Calculated properties

Task: estimate the DFT-LDA result for HfZrSi2 (P2_1/m) (+1% equibiaxial strain in (001), other strain components zero).
Answer: DOS within ~0.2 eV of EF 0.249 states/eV per atom

Q: What does DFT-LDA give for TaVN2 (P4/mmm)?
A: The DOS within ~0.2 eV of EF is 0.736 states/eV per atom and the mean carrier speed at the Fermi energy is 4.888 10⁵ m/s.